Calculated properties

According to G0W0@ωB97X-D3(BJ)//ωB97X-D3(BJ), gaseous GeCl4(PMe3) (name: tetrachloro(trimethylphosphine)germanium) has a binding energy of occupied level 7 (counted from the highest, with levels of like energy grouped) of 13.5 eV, a binding energy of occupied level 8 (counted from the highest, with levels of like energy grouped) of 13.8 eV, a binding energy of occupied level 9 (counted from the highest, with levels of like energy grouped) of 14.8 eV, a binding energy of occupied level 10 (counted from the highest, with levels of like energy grouped) of 15.3 eV, a binding energy of occupied level 11 (counted from the highest, with levels of like energy grouped) of 16.1 eV and a binding energy of occupied level 12 (counted from the highest, with levels of like energy grouped) of 17.4 eV.
According to PBEsol on HSE06 geometries, a gallium atom occupying a hafnium lattice site adjacent to interstitial hydrogen in ordered Hf0.5Zr0.5O2 (Pc) (polar orthorhombic phase, Hf and Zr in alternate (001) planes, charge -1, spin 1/2, about C1 symmetry, nucleus: O with 1 Ga at 1.99 Å, 2 Zr at 2.17 to 2.21 Å and 1 Hf at 2.23 Å, 1.99 Å from the atom with the most spin) (remark: this charge is never the stable one; the sign means little, as η is near 1) has a quadrupole coupling eQVzz/h of ¹⁷O of -1.56 MHz.
At the r²SCAN+rVV10 level, the ligand transfer F* + HI → I* + HF, which hands I to a top Al atom (originally bonded to 2 O and 2 F) on fluorinated α-Al2O3(0001), with 10.2 F per nm² (1.37 nm² cell) (remark: this method missed its lab check on barriers; a lower path may exist; the starting site has a lower form) shows an activation barrier (from the adsorbed state) of 0.44 eV, a transition-state energy (relative to the separated reactants) of 0.10 eV and a reverse barrier (from the adsorbed products) of 0.06 eV.
According to harmonic transition-state theory on RPBE//rev-vdW-DF2, the reaction Al(N(CH3)2)(Me-amd)* → Al(N(CH3)2)* + Me-amd* on Al/Ru-terminated RuAl(110) (Me-amd: N,N'-dimethylacetamidinate) has a log10 of the forward rate constant in s⁻¹ (200 °C) of 2.5, a log10 of the forward rate constant in s⁻¹ (300 °C) of 4.2, a log10 of the forward rate constant in s⁻¹ (400 °C) of 5.4 and a log10 of the backward rate constant in s⁻¹ (300 °C, per site at unit coverages) of 5.8.
According to r²SCAN on r²SCAN+rVV10 geometries, a Si atom (in Cl4Si2; bonded to 3 Cl and Si) of the adsorbed product of the step N-Si(SiCl3)Cl2* + H → N-Si(SiCl3)Cl* + HCl (earlier: Si2Cl6 binds at N-H and loses Cl as HCl; SiCl3 = trichlorosilyl) on β-Si3N4(0001) slab terminated by 6.0 NH2 and 6.0 NH per square nanometer of surface (coverage 0.67 per nm²) (remark: the product may have lower forms) has a Bader charge of Si (ground state) of 1.94 e, a Bader charge of Si (with the core hole, counting its charge) of 1.34 e and an adsorbate's gain of Bader electrons with the core hole (which overstates the charge transfer) of 0.25.
At the PBE0-D3(BJ)//ωB97X-D3(BJ) level, the gas-phase silylation Sc(acac)3 + SiH4 → Sc(SiH3)(acac)2 + Hacac (Hacac: acetylacetone (enol), acac: acetylacetonate) (remark: not checked against measurements) shows a reaction enthalpy at 298 K of 224.8 kJ/mol.
At the B3LYP-D4/C-PCM level, the first transition state in the aqueous cleavage of the Ge-N bond of GeF3-NHGe(OH)3 (a cluster model of the oxidised surface of a nitride of Ge) by HF2⁻ (3 further explicit waters, etchant at 1 mol/L, associative path; at this point: Ge-O forms) shows a Ge-N distance (bond to the leaving group) of 1.773 Å, a magnitude of the imaginary frequency of 173 cm-1, a Ge-O distance (forming bond) of 3.245 Å and an angle between the forming bond and the bond to the leaving group of 79 degrees.
According to ωB97M-V/C-PCM//B3LYP-D4, the reaction H2O + SiH3(OH) → SiH2(OH)2 + H2 in aqueous solution (undissociated molecules at 1 mol/L in pure water, no explicit solvent) (remark: checked against only a few measurements) has a Gibbs energy of reaction at 25 °C of -91.5 kJ/mol.
At the DFT-r2SCAN level, a Ga atom (bonded to 4 O at 1.78 to 1.94 Å) in amorphous indium gallium zinc oxide with an atomic ratio of In:Ga:Zn = 3:1:1 (defect-free, quenched sample 5) (remark: such values missed their lab check; a learned potential made the glass) shows a quadrupole coupling C_Q of ⁷¹Ga of 21.7 MHz and a field-gradient asymmetry η of 0.73.
According to TASK on r²SCAN geometries, AlSb (F-43m) with Sn on 3.12% of the Al sites (5.4×10²⁰ cm⁻³) (periodic array of neutral dopants, at the undoped r2SCAN+rVV10 lattice, no spin-orbit coupling) (remark: not checked against measurements) has a shift on doping of the lowest level into which the conduction band edge splits (minority spin) of -0.328 eV, a spectral weight of the lowest level into which the conduction band edge splits (minority spin) of 15 %, a shift on doping of the second-lowest level into which the conduction band edge splits (minority spin) of 0.016 eV and a spectral weight of the second-lowest level into which the conduction band edge splits (minority spin) of 83 %.
At the DFT (LDA) level, HfO2 in the tetragonal P42/nmc structure with La replacing 3.12% of the cations and H replacing 1.56% of the anions (stress-free, one quasi-random Hf31LaO63H cell) (remark: the same calculation in r2SCAN+rVV10 missed its lab check; the cell is held, and may deform if free; linear only in small fields; functionals disagree widely) shows a mean static permittivity (at fixed strain) of 61.2, a lowest principal static permittivity (at fixed strain) of 19.5, a middle principal static permittivity (at fixed strain) of 73.6 and a highest principal static permittivity (at fixed strain) of 90.6.
At the DFT-r2SCAN level, interstitial rhodium diffusion in niobium nitride (P-6m2) shows a Bader charge of Rh (at the transition state) of -0.55 e, a magnetic moment of Rh (at the transition state) of 0 μB, a relaxation volume (at the transition state) of 23.6 Å³, a shortest Rh-N distance (at the transition state) of 1.99 Å and a shortest Rh-Nb distance (at the transition state) of 2.21 Å.
At the rev-vdW-DF2 level, SiH3Cl on the Si-terminated CoSi2(111) surface with a precoverage of 4.0 Cp per nm² (1.49 nm² cell) (remark: the layer has a lower arrangement that the search missed) shows a net Bader charge on the adsorbate of -0.03 e, a work function change on adsorption of 0.18 eV and a highest harmonic wavenumber of the adsorbate of 2215 cm-1.
According to rev-vdW-DF2, the Al(C2H5)3/IrAl(110) adsorption system (Al/Ir-terminated, 2.9 CH2CHCH2/nm² preadsorbed) (1.02 nm² cell) (remark: an adsorbed state may be short-lived; it may split as it lands) has a shortest bond from adsorbate Al to surface Ir of 2.83 Å, a longest Al-C bond length within the adsorbate of 2.04 Å and a longest C-C bond length within the adsorbate of 1.54 Å.
At the ωB97M-V/SMD//B3LYP-D4 level, the intermediate in the aqueous cleavage of the Ge-O bond of GeH(SiH3)2-OH (a cluster model of SiGe) by OH⁻ (3 further explicit waters, etchant at 1 mol/L, associative path; at this point: adduct) shows a Ge-O Wiberg bond order (bond to the leaving group) of 0.41, an intrinsic atomic orbital charge on the central Ge of 0.50 e and an intrinsic atomic orbital charge on the leaving O of -0.93 e.
At the DD-PBE0 on HSE06 geometries level, a fluorine atom occupying a nitrogen lattice site adjacent to a phosphorus atom occupying a nitrogen lattice site in α-gallium nitride (charge +1, spin 1/2, about C1 symmetry, nucleus: Ga with 2 N at 1.92 Å and 1 P at 2.23 Å, with the most spin) (remark: this charge is never the stable one) shows a quadrupole coupling eQVzz/h of ⁶⁹Ga of 39.4 MHz and a net spin on the atom (in its Voronoi cell) of 0.312 electrons.
According to DD-RSH-CAM, B on O's site in ZrSiO4 (I41/amd) has a transition level above valence band (+1/-1) of 5.63 eV, a transition level below conduction band (+1/-1) of 2.37 eV, a transition level above valence band (-1/-2) of 6.32 eV and a transition level below conduction band (-1/-2) of 1.68 eV.
According to transition-state theory on r²SCAN+rVV10 with PBEsol's prefactor, a single Ir adatom on the Pd(111) surface (remark: this method missed its lab check on barriers; the slab's magnetism may be an artefact; only a scale, as the barrier is under 3 kT) has a rate per path of hopping in the easiest direction (250 °C) of 1.5e+11 s⁻¹ and a rate per path of hopping in the easiest direction (400 °C) of 2.8e+11 s⁻¹.
According to DFT-r2SCAN, an aluminum atom occupying a silicon lattice site adjacent to interstitial hydrogen in α-quartz silica (net spin 1 μB at charge +1 and 0 μB at charge 0) (remark: one charge would lose its carrier to a band; depends on the cell's size; such barriers missed their lab check, and real ones can be far lower) has a classical capture barrier from the configuration-coordinate curves (hole capture at charge 0) of 0.20 eV.
At the r²SCAN + one-dimensional multiphonon theory with HSE06 coupling level, a vacancy of Mg in MgO (Fm-3m) (net spin 2 μB at charge 0 and 1 μB at charge -1) (remark: less sure for a partly filled level; from an extrapolated curve; near or past the s-wave limit, so it only shows fast capture; such values missed their lab check badly, and real capture can be far faster) shows a direct multiphonon capture cross-section at 300 K (hole capture at charge -1) of 3.1e-14 cm².
At the DFT-r2SCAN level, a substitutional oxygen dopant adjacent to a lattice vacancy in carbon (Fd-3m) (net spin 1 μB at charge +1 and 2 μB at charge 0) (remark: may be a broken-symmetry spin state; such values missed their lab check) shows a relaxation energy (charge +1, from the geometry of charge 0) of 0.10 eV, a Huang Rhys factor (charge +1, from the geometry of charge 0) of 1.2, an effective phonon energy (charge +1, along the +1/0 configuration coordinate) of 86 meV, a relaxation energy (charge 0, from the geometry of charge +1) of 0.09 eV, a Huang Rhys factor (charge 0, from the geometry of charge +1) of 1.2 and an effective phonon energy (charge 0, along the +1/0 configuration coordinate) of 82 meV.
At the B2GP-PLYP-D3(BJ)//ωB97X-D3(BJ) level, gaseous SeMePh (name: methyl(phenyl)selenium) (remark: not checked against measurements; the ion is at best metastable) shows an adiabatic electron affinity (the anion is in loosely held pieces) of -0.16 eV and an anion vertical detachment energy (the anion is in loosely held pieces) of 2.37 eV.
At the r²SCAN-D4/SMD//B3LYP-D4 level, bond-breaking attack by aqueous HF, with H3PO4 present, on the Si–O bond of the low-k SiOCH model cluster Si(OSiH3)(CH3)2–OSiH3 (3 further explicit waters, etchant at 1 mol/L, its parts already together, associative path) (remark: this method missed its lab check) shows a Gibbs energy barrier at 25 °C (largest rise from the reactants or any minimum reached first) of 82.4 kJ/mol and a log10 of the Eyring rate per bond in s⁻¹ (25 °C, 1 mol/L of preassociated etchant) of -1.6.
According to r²SCAN with semicore states, amorphous InGaZnO4 quenched at 3 K/ps (defect-free) (remark: such values missed their lab check; a learned potential made the glass) has a mean size of the quadrupole coupling C_Q of ⁶⁷Zn (highest of 8 quenched samples) of 25.0 MHz, a scatter (1σ) of the mean size of the quadrupole coupling C_Q of ⁶⁷Zn (over 8 quenched samples) of 1.1 MHz, a mean size of the quadrupole coupling C_Q of ⁷¹Ga (mean over 8 quenched samples) of 17.3 MHz, a mean size of the quadrupole coupling C_Q of ⁷¹Ga (lowest of 8 quenched samples) of 15.9 MHz, a mean size of the quadrupole coupling C_Q of ⁷¹Ga (highest of 8 quenched samples) of 19.1 MHz and a scatter (1σ) of the mean size of the quadrupole coupling C_Q of ⁷¹Ga (over 8 quenched samples) of 1.0 MHz.